DFT results

Compound & Space group & Theory & Energy of mixing from KCl and KBr in the Pm-3m structure [meV/atom] \\
\hline
K2BrCl & P4/mmm & PET-OMat-S (machine-learned potential) & 8.368 \\